| Compound | System | Theory | Remark | Segregation energy at the preferred site with respect to the substitutional position in bulk Ru (negative = exothermic) [eV] |
|---|---|---|---|---|
| Ta at the hcp Ru Σ7 (21-30)[0001] symmetric tilt GB | 1 solute atom per 0.61 nm² | DFT (PBEsol) | the same calculation in r2SCAN missed its lab check | -1.14 |